## decomposition SiF4* → SiF3* + F* over MnP-structured RhSi (011), Si termination, axes b < a < c
RPBE//rev-vdW-DF2 results
E_a from the adsorbed reactant: 1.04 eV
saddle-point energy with respect to the gaseous reactant: 1.14 eV

## free pair of neutral chlorine and palladium atoms, lowest electronic state found, relative to the separate atoms
scalar-relativistic Hartree-Fock results
remark: not checked against measurements
pair potential V(r) at r = 0.6 Å: 818.9 eV
pair potential V(r) at r = 0.7 Å: 496.7 eV
pair potential V(r) at r = 0.8 Å: 296.1 eV
pair potential V(r) at r = 0.9 Å: 176.6 eV
pair potential V(r) at r = 1 Å: 108.1 eV
pair potential V(r) at r = 1.1 Å: 68.06 eV